{"compound": "NiMn₂Se₃", "space_group": "P6₃/mcm", "method": "r2SCAN+rVV10", "formation energy [eV/atom]": -0.67}
{"compound": "FrFeF3", "space_group": "Ama2", "method": "r2SCAN+U", "density [g/cm³]": 6.39, "energy above competing phases [meV/atom]": 10}
{"compound": "MnCoRhSi", "space_group": "F4̄3m", "method": "r²SCAN", "calculated band gap [eV]": 0.00}
{"compound": "Cs2MnBrCl4", "space_group": "P4/mmm", "method": "r2SCAN linear response", "magnon bandwidth by linear response [meV]": 33, "Curie-Weiss temperature by linear response [K]": -235, "magnon speed by linear response [km/s]": 26.9}
{"compound": "Sr₂CuAuAs₂", "space_group": "Pmmn", "method": "HSE06", "calculated band gap [eV]": 0.26}
{"compound": "Dy2CoTcO6", "space_group": "P21/c", "method": "HSE06", "remark": "4f moments left out", "magnetic moment [μB/atom]": 0.60}
{"compound": "Co₂Mn₃O₈", "space_group": "R3m", "expt.": "Co2Mn3O8 (orthorhombic, Pmn21): density 5.13 g/cm³", "method": "r²SCAN", "density [g/cm³]": 5.17, "cohesive energy [eV/atom]": 4.95, "states at Fermi level [per eV per atom]": 0.30}
{"compound": "Na₂RhAs", "space_group": "Cmcm", "system": "nonmagnetic calculation", "method": "r²SCAN", "volume [Å³/atom]": 21.2}
{"compound": "V₅O₁₂", "space_group": "Imm2", "method": "r²SCAN", "volume [Å³/atom]": 11.6}
{"compound": "NaAgMoO4", "space_group": "I212121", "method": "r²SCAN", "magnetic moment [μB/atom]": 0.00}
{"compound": "KFeP", "space_group": "P6₃/mmc", "method": "r²SCAN", "density [g/cm³]": 2.86, "energy above competing phases [meV/atom]": 157, "cohesive energy [eV/atom]": 3.25}
{"compound": "RbClF₄", "space_group": "I4/mcm", "method": "r2SCAN+rVV10", "formation energy [eV/atom]": -1.59}